Computed values

Compound  Symmetry  Case  Theory  Remark  Result  measured
MgCaH<sub>4</sub>  P2<sub>1</sub>/m  -  PET-OMat-S (machine-learned potential)  -  volume 10.7 A^3/atom  -
SnTiPb<sub>2</sub>O<sub>6</sub>  Fm-3m  -  r2SCAN+rVV10  -  CBM effective mass 0.31 m0  -
Ga2AlBAs4  R3m  -  PET-OMat-S (machine-learned potential)  -  wavenumber of the lowest-lying optical phonon at the Brillouin zone centre (negative if imaginary) 51.57 cm-1  -
tetragonal Hf₂CaBaO₆  I4̄2m  pressure: 1.5 GPa  PBEsol  -  relative volume change -0.929 %  -
In2Ga2S3Se  Pm  -  HSE06@PBE  -  calculated bandgap 2.31 eV  -
Ni<sub>3</sub>Co<sub>3</sub>Fe<sub>2</sub>  P4mm  -  PET-OMat-S (machine-learned potential)  -  bulk modulus B<sub>0</sub> 171 GPa  -
GeHfO<sub>4</sub>  P2<sub>1</sub>  -  PBE  -  ΔH<sub>f</sub> -2.49 eV/atom  -
Sn<sub>4</sub>Ni<sub>3</sub>Pd  Pm  -  WC  -  N(E) within ~0.2 eV of E<sub>F</sub> 0.292 states/eV per atom  -
NiSbSe4  P2/m  +1.5% biaxial strain in the (001) plane  revPBE  -  calculated bandgap 0.00 eV  -
Pt2Pd3RuSi3  Pm  -  r2SCAN  -  d<sub>min</sub>(Si–first shell) 2.355 angstrom; distance from Si to its farthest first-shell neighbor 2.614 angstrom  -
GeSiO4  P21212  +2.4% biaxial strain in the (100) plane  GW (G₀W₀@PBE)  -  calculated bandgap 4.90 eV  -
La<sub>2</sub>SbBi  R-3m  -  PBE  doubtful: it includes the strain energy of another functional's geometry  ΔH<sub>f</sub> -1.17 eV/atom  -
B2NP  P-4m2  -  LDA  -  bulk modulus B<sub>0</sub> 242 GPa  -
ZnCdTe<sub>2</sub>  P3m1  uniaxial strain ∥ [11-20]: -0.75%  PET-MAD-S 1.6 (machine-learned potential)  -  strain energy 0.257 meV atom⁻¹; uniaxial stress (+ tensile, − compressive) -0.343 GPa  -
GST-124  -  freestanding sheet, uniaxial strain of +1% in the sheet plane, transverse to the shortest primitive vector  PBEsol  -  calculated bandgap 0.28 eV  -
PdNiSi<sub>2</sub>  P2<sub>1</sub>/m  -  PBEsol  -  calculated bandgap 0.00 eV  -
MoTa<sub>3</sub>  P4/mmm  -2.25% (001) biaxial strain  PET-OMAD-S (machine-learned potential)  without LO-TO splitting  top zone-centre optical mode 219 cm-1  -
GaSc<sub>2</sub>N<sub>3</sub>  I4/mmm  at the lattice parameters of Sc<sub>2</sub>InN<sub>3</sub>  PET-OMAD-S (machine-learned potential)  -  bulk modulus B<sub>0</sub> 135 GPa  -
SnGeSeTe  -  freestanding sheet, uniaxial strain of -1.6% in the sheet plane, transverse to the shortest primitive vector  HSE06@PBE  doubtful  EA 3.01 eV  -
cadmium monosulfide  P6<sub>3</sub>/mmc  -  SevenNet-l3i5+D3(BJ) (machine-learned potential)  -  ΔH<sub>f</sub> -0.60 eV/atom  CdS (greenockite, P63mc): formation enthalpy -161.9 kJ/mol (298.15 K)
Nb<sub>3</sub>HfSe<sub>5</sub>O<sub>3</sub>  Pmm2  -  PBEsol  -  mass per unit volume 6.433 g/cm3; average nearest-neighbor distance ⟨d<sub>NN</sub>⟩ 2.204 angstrom; unit-cell edge length a 3.339 angstrom; lattice parameter b 8.932 angstrom; lattice constant c 7.792 angstrom; mean first-shell distance at the Nb site 1.952 angstrom  -
indium(II) sulfide  -  freestanding sheet  r2SCAN+D4  doubtful  hole eff. mass (directional harmonic avg.) 3.679 m0  -
Ga5AsSb4  R3m  -1% biaxial strain in the (10-10) plane  PBE  -  N(E) within ~0.2 eV of E<sub>F</sub> 0.023 states/eV per atom  -
Zn<sub>3</sub>Mg<sub>5</sub>Se<sub>6</sub>Te<sub>2</sub>  P1  P1 ordered phase, 50% dissimilar pairs  PBEsol  doubtful: it includes the strain energy of another functional's geometry  energy measured from that of the P1 ordering with an unlike-pair fraction of 58% 13.61 meV atom⁻¹  -
SbFeO<sub>3</sub>  R3m  uniaxial strain ∥ [0001]: +1.5%  HSE06  -  net spin moment 0.00 μB per atom  -
monoclinic Cd₄SSeTe₂  Pm  +3% equibiaxial strain in (001), other strain components zero  PBEsol  without LO-TO splitting  top zone-centre optical mode 235 cm-1  -
NbTaLi<sub>2</sub>O<sub>6</sub>  R3  uniaxial strain ∥ [0001]: -1%  HSE06@PBE  -  calculated bandgap 5.48 eV  -
Pb<sub>2</sub>InV<sub>11</sub>Mg<sub>15</sub>  Cm  -  PBE  -  unit-cell edge length a 10.41 angstrom; lattice parameter b 14.31 angstrom; lattice constant c 8.998 angstrom; interaxial angle β in the conventional cell 123.6 deg  -
Cu<sub>3</sub>InO<sub>2</sub>  R-3m  -  PBEsol  -  volume 15.4 A^3/atom  -
Hf6CN5  P-3m1  -  PBEsol  -  N(E) within ~0.4 eV of E<sub>F</sub> 0.270 states/eV per atom  -
CdSnSe<sub>2</sub>  P4/mmm  at the lattice parameters of SnGeSe<sub>2</sub>  r2SCAN  -  N(E) within ~0.2 eV of E<sub>F</sub> 0.169 states/eV per atom; average Fermi velocity 7.456 10⁵ m/s  -
SrSnCrNbO6  F-43m  -  PBEsol  not the ground state  net spin moment 0.30 μB per atom  -